| Crystal | Space group | Case | Functional | Remark | Result |
|---|---|---|---|---|---|
| alpha-quartz SiO2 | P3221 | F on O's site next to Zr on Si's site, charge -1, atom: O with 1 Si at 1.60 Å and 1 Zr at 1.96 Å, 2.0 Å from the defect | PBEsol ΔSCF on r2SCAN geometries | such values missed their lab check | O 1s binding energy shift with respect to the pristine bulk -2.12 eV |
| low-density a-InGaZnO4 (ρ = 4.75 g/cm³) | - | O atom (neighbours Ga at 1.81 Å (which has 4 O), In at 2.09 Å (5 O), Zn at 2.18 Å (5 O), In at 2.41 Å (5 O)), pristine structure from quench run 8 | HSE06 ΔSCF on r2SCAN geometries | not checked against measurements; a learned potential made the glass | O 1s core-level binding energy shift relative to the O average in the defect-free film -0.07 eV |
| SiO2 on Si(001) under 1.5% biaxial tension | - | O atom (bonded to 1 H at 1.04 Å and 2 Si at 1.73 Å; bonded to the added H; 4.2 Å into the amorphous SiO2 from the interface) at interstitial H (charge +1; 4.7 Å into the amorphous SiO2 from the interface) in a stack | HSE06 ΔSCF | atoms' shifts narrowly missed their lab check; one small model of the interface | defect-induced shift in the O 1s binding energy of the same atom 3.20 eV |
| amorphous indium gallium zinc oxide with an atomic ratio of In:Ga:Zn = 3:1:1 | - | O atom (neighbours In at 2.10 Å (which has 5 O), In at 2.12 Å (6 O), In at 2.12 Å (5 O); 2.23 Å from the defect) at an O vacancy (charge +2; the missing O was bonded to 3 In; nearest metals In at 2.2 Å, In at 2.2 Å, In at 2.7 Å, In at 3.4 Å and In at 3.6 Å) | r2SCAN ΔSCF | not checked against measurements; a learned potential made the glass; includes a lasting rearrangement of the glass; without the cell's charged background, about 0.2 eV higher per unit of positive charge | O 1s core-level binding energy shift relative to the O average in the defect-free film 0.40 eV |
| amorphous indium gallium zinc oxide with an atomic ratio of In:Ga:Zn = 1:3:2 | - | O atom (neighbours Ga at 1.88 Å (which has 5 O), In at 2.10 Å (5 O), In at 2.18 Å (6 O)), pristine structure from quench run 3 | HSE06 ΔSCF on r2SCAN geometries | not checked against measurements; a learned potential made the glass | O 1s core-level binding energy shift relative to the O average in the defect-free film -0.11 eV |
| Al2O3/SiO2 (IL)/Si(001) | - | O atom (bonded to 2 Si at 1.59 to 1.62 Å with an angle of 128°; 2.4 Å into the amorphous SiO2 from the Si/SiO2 interface at the channel's upper face) in a stack | PBEsol ΔSCF on HSE06 geometries | atoms' shifts narrowly missed their lab check; one small model of the interface | O 1s core-level shift (CLS) from the average BE inside the amorphous SiO2 covering the channel's upper face -0.21 eV; initial-state term of the O 1s XPS chemical shift, measured from the mean peak position within the amorphous SiO2 layer on the upper channel surface -0.18 eV; core-hole screening component of the oxygen 1s XPS shift from the mean peak position inside the amorphous SiO2 covering the channel's top face -0.03 eV |
| monoclinic HfO2(010) between TiN(001) electrodes | - | O atom (bonded to 3 Hf at 1.99 to 2.15 Å; 2.6 Å from the defect's centre; 4.1 Å into the monoclinic HfO2(010) from the electrode's outer plane) at interstitial N (2.1 Å into the monoclinic HfO2(010) from the electrode's outer plane) in a stack | PBEsol ΔSCF on r2SCAN geometries | atoms' shifts narrowly missed their lab check; one small model of the interface; the stack has a lower, rebuilt form; includes a wider rearrangement of the stack; atoms move off their sites | defect-induced shift in the O 1s binding energy of the same atom -0.93 eV; O 1s binding-energy shift excluding final-state screening, vs. the same atom with no defect -1.25 eV; final-state component of the O 1s CLS vs. the same atom in the defect-free cell 0.32 eV |
| a-In-Zn-O (cation ratio In:Zn = 1:5) | - | O atom (neighbours Zn at 1.90 Å (which has 4 O), Zn at 1.92 Å (4 O), Zn at 1.96 Å (4 O), In at 2.22 Å (5 O)), pristine structure from quench run 1 | r2SCAN ΔSCF | not checked against measurements; a learned potential made the glass | O 1s core-level binding energy shift relative to the O average in the defect-free film 0.65 eV |